{"formula": "Sr2Zn3Ga5", "sg": "P-4m2", "case": "neutral vacancy on the Ga sublattice (site 4 of 4), 30 atoms per supercell", "xc": "HSE06", "density of states within about 0.4 eV of the Fermi level [states/eV per atom]": 0.295}
{"formula": "Ba2TaO4", "sg": "I4/mmm", "case": "neutral vacancy on the Ta sublattice, 35-atom cell, μi = μi(pure element)", "xc": "MACE-MPA-0 (machine-learned potential)", "formation energy [eV]": -0.7}
{"formula": "AlSn4", "sg": "Ccce", "case": "(001) surface, 9.9 Å film", "xc": "PBEsol", "density of states within about 0.2 eV of the Fermi level [states/eV per atom]": 0.465}
{"formula": "zinc-blende SnC", "sg": "F-43m", "case": "neutral C-on-Sn antisite, 32-atom cell, C-rich", "xc": "PBEsol", "formation energy [eV]": 5.1}
{"formula": "Ti4AgAu5", "sg": "Cmmm", "xc": "MACE-MPA-0 (machine-learned potential)", "volume [Å³/atom]": 17}
{"formula": "Fe2P-type palladium silicide", "case": "Al at the Pd position (11-fold site), 8.33% Al-doped", "xc": "TPSS", "density of states within about 0.4 eV of the Fermi level [states/eV per atom]": 0.221}
{"formula": "hcp Co", "sg": "P63/mmc", "case": "Ge substituting for Co, 1 in 36", "xc": "LDA", "remark": "doubtful", "net spin moment of the cell [μB]": 52.71}
{"formula": "MnCoGe", "sg": "P-62m", "xc": "PBEsol+DMFT", "largest lasting moment of a d shell in the paramagnet [μB]": 3.027, "largest instantaneous moment of a d shell [μB]": 3.286}
{"formula": "BaSrCl4", "sg": "R-3m", "case": "O substituting for Cl (10-fold site), 1 in 16", "xc": "HSE06", "calculated gap between filled and empty levels [eV]": 3.743, "net spin moment of the cell [μB]": 1, "largest spin moment on one atom [μB]": 0.914}
{"formula": "niobium monoxide (NbO)", "sg": "Pm-3m", "case": "S at the O position, 1 out of 12", "xc": "HSE06", "substitution energy [eV]": 4.2}
{"formula": "Cu6As2PS7", "sg": "P1", "case": "close pair", "xc": "PET-OMat-S (machine-learned potential)", "interaction energy of the pair (negative for attraction) [eV]": -0.110}
{"formula": "GeSi5", "sg": "Pmm2", "case": "B at the Si position (site 3 of 7), 10% B-doped", "xc": "GFN1-xTB (tight binding)", "calculated gap between filled and empty levels [eV]": 0.000}